First-principles data

Ca3LaPd4 [P4/mmm], substitutional yttrium impurity at the calcium site (Y_{Ca}) (next to 6 Ca and 8 Pd), on 1 of 12 sublattice sites
functional: MS-B86bl
remark: doubtful: it includes the strain energy of another functional's geometry
substitutional energy: -0.89 eV

GeTe2(001) [C2/c], 17.2 Å thin film
functional: r2SCAN
ionization potential: 5.48 eV

WAl [Fd-3m]
functional: HSE06
remark: doubtful: it includes the strain energy of another functional's geometry
enthalpy of formation: -0.05 eV per atom

Mo5RuIrAl [Pmm2], neutral iridium vacancy (V_{Ir}), 32-atom supercell, referenced to the pure elements
functional: r²SCAN+SOC
remark: doubtful: it includes the strain energy of another functional's geometry
formation energy E_f: 4.00 eV

La5Ni5Cu2 [C2/m], substitutional yttrium impurity at the lanthanum site (Y_{La}) (11-fold site), on 1 of 15 sublattice sites
functional: LDA
remark: doubtful: it includes the strain energy of another functional's geometry
substitutional energy: -0.26 eV

V5Se2S2 [C2/m], neutral vanadium vacancy (Vac_{V}) (next to 2 S, 2 Se and 8 V), 27-atom simulation cell
functional: HSE06
density of states within about 0.4 eV of the Fermi energy: 0.481 states/eV per atom

InAl2N3 [R3]
functional: DD-PBE0
computed widest gap in the density of states around EF: 3.462 eV
computed energy gap between occupied and unoccupied states: 3.462 eV

Mo2N3 [Cm], (010) surface, 4.3 Å film
functional: HISS
ionization potential: 4.20 eV

Pt5Ni [P-62m], (10-10) surface, 16.3 Å film
functional: PBEsol
surface energy γ: 2.19 J m⁻²

Mn3Co [P63/mmc], (0001) surface, 3.9 Å film
functional: PBEsol
work function Φ: 5.11 eV

Mg4ScZn5(101) [P4/mmm], 12.8 Å thin film
functional: HSE06
remark: doubtful: it includes the strain energy of another functional's geometry
surface energy γ: 1.05 J m⁻²

Hf6PtAl2 [P-62m]
functional: r²SCAN+SOC
density of states within about 0.4 eV of the Fermi energy: 0.769 states/eV per atom

Ag3ScAl2O6 [C2/m]
functional: HISS
E_onset (α = 10 μm⁻¹): 4.832 eV
R(589 nm): 13.57 %
n(589 nm): 2.167
absorption index k at 589 nm: 0.000
n(193 nm): 2.324
absorption index k at 193 nm: 1.660

Au6Ag5Sn(010) [C2/m], 13.1 Å thin film
functional: r²SCAN+SOC
density of states within about 0.2 eV of the Fermi energy: 0.277 states/eV per atom

Zr2Pt2AlBi(110) [I-42d], 8.9 Å thin film
functional: HISS+SOC
remark: doubtful: it includes the strain energy of another functional's geometry
surface energy γ: 1.83 J m⁻²

YbNi2Si2 [I4/mmm], substitutional silver impurity at the nickel site (Ag_{Ni}), on 1 of 10 sublattice sites
functional: r2SCAN
remark: doubtful: the average over energy may be far from the value at the Fermi level itself, and can even change the other way
density of states within about 0.4 eV of the Fermi energy: 2.494 states/eV per atom

Nb2Mo3Se10 [Cm], 2D sheet, 1-layer-thick film
functional: HSEsol
remark: doubtful: this k-mesh is coarse for a metal
electron affinity: 5.38 eV

Ta4NbV3C4 [P3m1], neutral interstitial carbon (C_{i}), 48-atom supercell, referenced to the pure elements
functional: vdW-DF2
remark: doubtful: it includes the strain energy of another functional's geometry
formation energy E_f: -0.02 eV

Y5Ge3 [Fmmm], neutral carbon interstitial defect (C_{i}), in the yttrium-rich limit, using a cell of 32 atoms
functional: N12
remark: doubtful: it includes the strain energy of another functional's geometry
formation energy E_f: 0.70 eV

3R-TaSe2 [R3m]
functional: r²SCAN+D3(BJ)
density of states within about 0.4 eV of the Fermi energy: 0.625 states/eV per atom

ZrTiPd [I4mm]
functional: MACE-MPA-0 (machine-learned potential)
lowest zone-center optical phonon frequency (negative if imaginary): 125.2 cm⁻¹

HfTiSe3Te [P3m1], substitutional iodine impurity at the tellurium site (I_{Te}), on 1 of 4 sublattice sites
functional: LDA
remark: doubtful: it includes the strain energy of another functional's geometry
substitutional energy: -0.66 eV

rutile IrO2
functional: LDA
density of states within about 0.2 eV of the Fermi energy: 0.481 states/eV per atom

CoRuCuAl3 [I4/mmm]
functional: AM05
remark: doubtful: it includes the strain energy of another functional's geometry
formation energy referenced to the P4/mmm phases of Ru2CuAl3 and Co2CuAl3: 9.951 meV/atom